Calculated properties

When the Σ59 (553)[1-10] symmetric tilt grain boundary in fcc Rh is calculated with r2SCAN + Landauer transport (remark: this method missed its lab check), the specific resistance is 0.376 fΩ m², the mean electron reflection probability is 45.7 % and the Landauer conductance per area is 1.217 ×10¹⁵ S/m².
We ran r2SCAN + Landauer transport on the asymmetric 46.4° grain boundary (12 -11 5)/(16 -3 -5) (Σ29) in fcc Ir (remark: this method missed its lab check) and found that its specific resistance is 0.602 fΩ m², its mean electron reflection probability (incident from the (12 -11 5) grain) is 53.9 %, its mean electron reflection probability (incident from the (16 -3 -5) grain) is 55.6 % and its Landauer conductance per area is 0.9090 ×10¹⁵ S/m².
When the asymmetric 39° grain boundary (2 -1 2)/(3 -7 14) in C11b WSi2 is calculated with PBEsol with spin–orbit coupling + Landauer transport (remark: the same calculation in r2SCAN missed its lab check on pure metals' clean boundaries; a lower structure may exist; sensitive to the cell, as the crystal has few channels), the specific resistance is 12.4 fΩ m², the mean electron reflection probability (incident from the (2 -1 2) grain) is 64.2 %, the mean electron reflection probability (incident from the (3 -7 14) grain) is 67.1 % and the Landauer conductance per area is 0.05273 ×10¹⁵ S/m².
We ran PBEsol + Landauer transport on the hcp Re (21-33) twin boundary (remark: the same calculation in r2SCAN missed its lab check) and found that its specific resistance is 0.970 fΩ m², its mean electron reflection probability is 55.0 % and its Landauer conductance per area is 0.5665 ×10¹⁵ S/m².
We ran r2SCAN + Landauer transport on the Σ11 (77-1)/(-5-57)[1-10] asymmetric tilt grain boundary in rock-salt TiN (remark: this method missed its lab check on pure metals' clean boundaries; may not be converged) and found that its specific resistance is 1.23 fΩ m², its mean electron reflection probability (incident from the (77-1) grain) is 60.6 %, its mean electron reflection probability (incident from the (-5-57) grain) is 62.0 % and its Landauer conductance per area is 0.4984 ×10¹⁵ S/m².
When the C40 TaSi2(0001) / 6.7 Cl atoms per nm² / C40 TaSi2(0001) junction (listed from the bottom up, close-packed rows parallel) is calculated with PBEsol with spin–orbit coupling + Landauer transport (remark: the same calculation in r2SCAN missed its lab check on sharp joins of pure metals; an idealized interface), the specific resistance is 9.25 fΩ m², the mean electron reflection probability is 75.8 % and the Landauer conductance per area is 0.08194 ×10¹⁵ S/m².
We ran LAK + Landauer transport on the fcc Cu(111) / Al2Mo-terminated R-3c Al5Mo(0001) junction (layers listed bottom to top, 4:1 commensurate supercell, up to 1.6% strain, close-packed directions misaligned by 28° between successive crystals) (remark: the same calculation in r2SCAN missed its lab check on sharp joins of pure metals; an idealized interface; may not be converged) and found that its specific resistance is 7.54 fΩ m², its mean electron reflection probability (incident from the lower Cu) is 90.4 %, its mean electron reflection probability (incident from the upper Al5Mo) is 71.6 % and its Landauer conductance per area is 0.1073 ×10¹⁵ S/m².
When the Σ77 (8-23)[11-2] symmetric tilt grain boundary in fcc Al is calculated with LAK + Landauer transport (remark: the same calculation in r2SCAN missed its lab check), the specific resistance is 0.303 fΩ m², the mean electron reflection probability is 29.9 % and the Landauer conductance per area is 0.9873 ×10¹⁵ S/m².
We ran r2SCAN + Landauer transport on the Σ5 (001) twist grain boundary in C11b MoSi2 (remark: this method missed its lab check on pure metals' clean boundaries; sensitive to the cell, as the crystal has few channels; may not be converged) and found that its specific resistance is 48.0 fΩ m², its mean electron reflection probability is 85.2 % and its Landauer conductance per area is 0.01776 ×10¹⁵ S/m².
When the CsCl-type RuAl(110) / 4 atomic planes of bcc Mo(110) / CsCl-type RuAl(110) junction (listed bottom to top, 2:4:2 surface-cell match, strain ≤ 3.5%, close-packed rows parallel) is calculated with PBEsol + Landauer transport (remark: the same calculation in r2SCAN missed its lab check on sharp joins of pure metals; an idealized interface), the specific resistance is 4.84 fΩ m², the mean electron reflection probability is 86.6 % and the Landauer conductance per area is 0.1789 ×10¹⁵ S/m².
We ran LAK + Landauer transport on the [1-210] symmetric tilt grain boundary with boundary plane (20-25) in hcp Ru (remark: the same calculation in r2SCAN missed its lab check) and found that its specific resistance is 0.456 fΩ m², its mean electron reflection probability is 44.5 % and its Landauer conductance per area is 0.9765 ×10¹⁵ S/m².
When the bcc W(110)/O (45.8 atoms/nm²)/bcc W(110) interface (layers listed bottom to top, close-packed directions aligned) is calculated with PBEsol + Landauer transport (remark: the same calculation in r2SCAN missed its lab check on sharp joins of pure metals; an idealized interface; a lower structure may exist), the specific resistance is 70.7 fΩ m², the mean electron reflection probability is 98.4 % and the Landauer conductance per area is 0.01392 ×10¹⁵ S/m².
We ran PBEsol with spin–orbit coupling + Landauer transport on the (110)_bcc//(111)_fcc Mo/Ir interphase boundary (layers listed bottom to top, 14:15 commensurate supercell, up to 1.1% strain, close-packed directions misaligned by 11° between successive crystals) (remark: the same calculation in r2SCAN missed its lab check; an idealized interface) and found that its specific resistance is 0.955 fΩ m², its mean electron reflection probability (incident from the lower Mo) is 49.0 %, its mean electron reflection probability (incident from the upper Ir) is 66.4 % and its Landauer conductance per area is 0.6045 ×10¹⁵ S/m².
We ran LAK + Landauer transport on the (130) twin boundary in C54 TiSi2 (axes chosen with a < b < c) (remark: the same calculation in r2SCAN missed its lab check on pure metals' clean boundaries) and found that its specific resistance is 1.97 fΩ m², its mean electron reflection probability is 55.4 % and its Landauer conductance per area is 0.2805 ×10¹⁵ S/m².
We ran PBEsol + Landauer transport on the Σ11 (332)[1-10] symmetric tilt grain boundary in rock-salt TaC (remark: the same calculation in r2SCAN missed its lab check on pure metals' clean boundaries; a lower structure may exist) and found that its specific resistance is 1.87 fΩ m², its mean electron reflection probability is 67.9 % and its Landauer conductance per area is 0.3629 ×10¹⁵ S/m².
We ran LAK + Landauer transport on the C54 TiSi2(001) / 7 atomic planes of N-terminated rock-salt TiN(111) / C54 TiSi2(001) junction (listed from the bottom up, matched at 3:7:3 surface cells, strained by up to 3%, each crystal's close-packed rows turned from the last one's by 18° then 18°, with a the shortest axis and c the longest) (remark: the same calculation in r2SCAN missed its lab check on sharp joins of pure metals; an idealized interface) and found that its specific resistance is 3.04 fΩ m², its mean electron reflection probability is 62.4 % and its Landauer conductance per area is 0.2054 ×10¹⁵ S/m².
We ran r2SCAN + Landauer transport on the bcc W(110) / Ti-terminated C49 TiSi2(010) junction (listed bottom to top, 9:5 surface-cell match, strain ≤ 1.8%, close-packed rows parallel) (remark: this method missed its lab check on sharp joins of pure metals; an idealized interface; may not be converged; a lower structure may exist) and found that its specific resistance is 11.5 fΩ m², its mean electron reflection probability (incident from the lower W) is 91.4 %, its mean electron reflection probability (incident from the upper TiSi2) is 68.4 % and its Landauer conductance per area is 0.06949 ×10¹⁵ S/m².
When the fcc Cu(111) / bcc W(110) junction (layers listed bottom to top, 9:7 commensurate supercell, up to 1.3% strain, close-packed directions misaligned by 7° between successive crystals) is calculated with LAK + Landauer transport (remark: the same calculation in r2SCAN missed its lab check; an idealized interface), the specific resistance is 4.10 fΩ m², the mean electron reflection probability (incident from the lower Cu) is 83.0 %, the mean electron reflection probability (incident from the upper W) is 72.5 % and the Landauer conductance per area is 0.1898 ×10¹⁵ S/m².
When the W-terminated WC-type WC(0001) / bcc Mo(110) junction (listed from the bottom up, matched at 14:15 surface cells, strained by up to 1.1%, close-packed rows parallel) is calculated with LAK + Landauer transport (remark: the same calculation in r2SCAN missed its lab check on sharp joins of pure metals; an idealized interface; sensitive to the cell, as the crystal has few channels), the specific resistance is 6.75 fΩ m², the mean electron reflection probability (incident from the lower WC) is 44.6 %, the mean electron reflection probability (incident from the upper Mo) is 91.0 % and the Landauer conductance per area is 0.1005 ×10¹⁵ S/m².
When the heterostructure of two (110)-oriented body-centered cubic molybdenum leads separated by 4 atomic planes of (001)-oriented TiC in the rock-salt structure (bottom-up layer order, 7:5:7 surface meshes in the common cell, largest strain 2%, in-plane misorientation of close-packed rows 9° between layers 1 and 2 and 9° between layers 2 and 3) is calculated with r2SCAN + Landauer transport (remark: this method missed its lab check on sharp joins of pure metals; an idealized interface), the specific resistance is 3.61 fΩ m², the mean electron reflection probability is 80.9 % and the Landauer conductance per area is 0.2240 ×10¹⁵ S/m².
We ran LAK + Landauer transport on the Σ29 (730)[001] symmetric tilt grain boundary in bcc Nb (remark: the same calculation in r2SCAN missed its lab check; may depend on the cell's size) and found that its specific resistance is 0.659 fΩ m², its mean electron reflection probability is 55.4 % and its Landauer conductance per area is 0.8407 ×10¹⁵ S/m².
When the bcc Mo(110) / Si-terminated fluorite CoSi2(111) junction (layers listed bottom to top, 12:7 commensurate supercell, up to 1.7% strain, close-packed directions misaligned by 24° between successive crystals) is calculated with r2SCAN + Landauer transport (remark: this method missed its lab check on sharp joins of pure metals; an idealized interface), the specific resistance is 1.78 fΩ m², the mean electron reflection probability (incident from the lower Mo) is 69.1 %, the mean electron reflection probability (incident from the upper CoSi2) is 56.9 % and the Landauer conductance per area is 0.3531 ×10¹⁵ S/m².
When the 95° asymmetrical (-1 -1 0)/(-1 0 1) grain boundary of TiSi (FeB structure) is calculated with LAK + Landauer transport (remark: the same calculation in r2SCAN missed its lab check on pure metals' clean boundaries; may depend on the cell's size; may not be converged), the specific resistance is 5.94 fΩ m², the mean electron reflection probability (incident from the (-1 -1 0) grain) is 59.3 %, the mean electron reflection probability (incident from the (-1 0 1) grain) is 57.5 % and the Landauer conductance per area is 0.09838 ×10¹⁵ S/m².
We ran PBEsol + Landauer transport on the bcc Mo(110) / 4 atomic planes of hcp Ti(0001) / bcc W(110) junction (listed from the bottom up, matched at 15:14:15 surface cells, strained by up to 1.2%, close-packed rows parallel) (remark: the same calculation in r2SCAN missed its lab check on sharp joins of pure metals; an idealized interface) and found that its specific resistance is 2.87 fΩ m², its mean electron reflection probability (incident from the lower Mo) is 78.2 %, its mean electron reflection probability (incident from the upper W) is 70.9 % and its Landauer conductance per area is 0.2602 ×10¹⁵ S/m².
We ran PBEsol + Landauer transport on the asymmetric 52.2° grain boundary (5 -11 3)/(-5 -9 7) (Σ31) in fluorite NiSi2 (remark: the same calculation in r2SCAN missed its lab check on pure metals' clean boundaries; may not be converged) and found that its specific resistance is 3.15 fΩ m², its mean electron reflection probability (incident from the (5 -11 3) grain) is 64.7 %, its mean electron reflection probability (incident from the (-5 -9 7) grain) is 66.1 % and its Landauer conductance per area is 0.2076 ×10¹⁵ S/m².
We ran PBEsol + Landauer transport on the Mo/TiN/Mo sandwich with bcc (110) metal and a 3-plane, N-terminated B1 TiN(111) interlayer (listed bottom to top, 10:9:10 surface-cell match, strain ≤ 0.9%, close-packed rows parallel) (remark: the same calculation in r2SCAN missed its lab check on sharp joins of pure metals; an idealized interface) and found that its specific resistance is 2.24 fΩ m², its mean electron reflection probability is 72.7 % and its Landauer conductance per area is 0.3250 ×10¹⁵ S/m².
When the bcc W(110) / about 10 Å of melt-quenched TaN / bcc W(110) junction (the lowest in energy of 3 small samples, listed from the bottom up, close-packed rows parallel) is calculated with LAK + Landauer transport (remark: the same calculation in r2SCAN missed its lab check on sharp joins of pure metals; a learned potential made the glass), the specific resistance is 6.29 fΩ m², the mean electron reflection probability is 81.5 % and the Landauer conductance per area is 0.1296 ×10¹⁵ S/m².
We ran PBEsol + Landauer transport on the Σ85 (11 7 0)[001] symmetric tilt grain boundary in bcc Mo (remark: the same calculation in r2SCAN missed its lab check) and found that its specific resistance is 0.751 fΩ m², its mean electron reflection probability is 48.1 % and its Landauer conductance per area is 0.6405 ×10¹⁵ S/m².
We ran PBEsol + Landauer transport on the Σ7 (321)[-111] symmetric tilt grain boundary in fluorite CoSi2 (remark: the same calculation in r2SCAN missed its lab check on pure metals' clean boundaries) and found that its specific resistance is 1.89 fΩ m², its mean electron reflection probability is 60.7 % and its Landauer conductance per area is 0.3202 ×10¹⁵ S/m².
We ran r2SCAN + Landauer transport on the (0001) twin boundary in WC-type WC (remark: this method missed its lab check on pure metals' clean boundaries; may not be converged) and found that its specific resistance is 10.9 fΩ m², its mean electron reflection probability is 70.9 % and its Landauer conductance per area is 0.06528 ×10¹⁵ S/m².
When a symmetric Σ11(332) grain boundary with a [1-10] tilt axis in fcc Ag is calculated with PBEsol + Landauer transport (remark: the same calculation in r2SCAN missed its lab check), the specific resistance is 0.185 fΩ m², the mean electron reflection probability is 13.8 % and the Landauer conductance per area is 0.7456 ×10¹⁵ S/m².
When the asymmetric 52.2° grain boundary (3 -4 0)/(2 -11 10) (Σ75) in CsCl-type IrAl is calculated with PBEsol + Landauer transport (remark: the same calculation in r2SCAN missed its lab check on pure metals' clean boundaries; a form of nearly equal energy has another resistance; may not be converged), the specific resistance is 8.80 fΩ m², the mean electron reflection probability is 74.1 % and the Landauer conductance per area is 0.08425 ×10¹⁵ S/m².